Calculated properties

| Formula | Space group | Theory | Remark | E_form [eV/atom] |
|---|---|---|---|---|
| Cs₂LiCoC₆N₆ | Fm3̄m, no. 225 | PET-OMat-S (machine-learned potential) | - | -0.27 |
| W₃TaS₆Te₂ | Imm2, no. 44 | rev-vdW-DF2 | doubtful: it includes the strain energy of another functional's geometry | -0.83 |
| MgZn2SeTe2 | P3m1 | PET-OMat-S (machine-learned potential) | - | -0.65 |
| KNaBeGeBr₆ | R3, no. 146 | hybrid DFT (HSE06) | - | -1.27 |
| PdSe2 | Pa-3 | rVV10 | - | -0.24 |
| CdGa₄P₄Se | R3m, no. 160 | DFT (r2SCAN) | - | -0.52 |
| V₆Cr₅Al | Immm, no. 71 | hybrid DFT (HSE06) | doubtful: it includes the strain energy of another functional's geometry | 0.27 |
| AgYPo₂ | Fd3̄m, no. 227 | DFT (r2SCAN) | - | -0.79 |
| C12H12F12 | P-1 | optPBE-vdW | doubtful: it includes the strain energy of another functional's geometry | -0.85 |
| Hf2MnRh | P4/mmm | PET-OMat-S (machine-learned potential) | - | -0.61 |
| TaMo₂W₃Al₂ | C2, no. 5 | DFT-PBEsol | - | -0.16 |
| Fe₆GaSi | P6̄m2, no. 187 | DFT-PBEsol | - | -0.22 |